hexagonal Ti2At3Cl3 in P-62m by r2SCAN+rVV10 → volume 33.8 Å³ per atom
tetragonal Au3Pd4Mn in I4/mmm by r2SCAN meta-GGA → volume 15.8 Å³ per atom
monoclinic Zn2MgSr2 in C2/c by r2SCAN meta-GGA → volume 29.0 Å³ per atom
Ca3CeTi4O12 in Pm by r2SCAN+U → volume 11.4 Å³ per atom
orthorhombic Sr3Si5 in Cmcm by r2SCAN meta-GGA → volume 24.5 Å³ per atom
monoclinic LaTl2LiBr6 in P2_1/c by r2SCAN+rVV10 → volume 32.0 Å³ per atom
trigonal MnLiK2Cl6 in P-3m1 by r2SCAN+U+rVV10 → volume 23.6 Å³ per atom
Mg6Ni5 in Immm by r2SCAN meta-GGA → volume 14.9 Å³ per atom
tetragonal Cu6LaP2 in P4/mmm by r2SCAN meta-GGA → volume 14.6 Å³ per atom
tetragonal Gd4SiS3 in I4/mmm by r2SCAN meta-GGA → volume 22.9 Å³ per atom
tetragonal Nb4Ba4O11 in P4/mmm by r2SCAN meta-GGA → volume 14.5 Å³ per atom
tetragonal Zn5NbSc4 in P4/mmm by r2SCAN meta-GGA → volume 17.8 Å³ per atom
monoclinic MoSrBa2O6 in P2_1/c by r2SCAN meta-GGA → volume 15.8 Å³ per atom
C12H12IN3O in P-1 by r2SCAN+rVV10 → volume 10.1 Å³ per atom
Pt2AuAl in P4/mmm by r2SCAN meta-GGA → volume 15.3 Å³ per atom
InCrO4Cl in C2/m by r2SCAN meta-GGA → volume 17.4 Å³ per atom
tetragonal PtFr4S in P4/mmm by r2SCAN meta-GGA → volume 47.7 Å³ per atom
triclinic C12H23PSe in P-1 by r2SCAN+rVV10 → volume 8.3 Å³ per atom
tetragonal Mn2CeGe4O12 in P4/nbm by r2SCAN+U → volume 12.6 Å³ per atom
tetragonal Ga2Ir2CoFeTi2 in P-4m2 by r2SCAN meta-GGA → volume 13.4 Å³ per atom
tetragonal AgMgLa4 in P4/mmm by r2SCAN meta-GGA → volume 32.5 Å³ per atom
triclinic ordered Ga0.8125Al0.1875 in P1 by r2SCAN meta-GGA → volume 17.8 Å³ per atom
RuSn6Bi2 in P-62m by r2SCAN+rVV10 → volume 26.3 Å³ per atom
tetragonal BiFe2Y5 in I4/mcm by r2SCAN meta-GGA → volume 26.5 Å³ per atom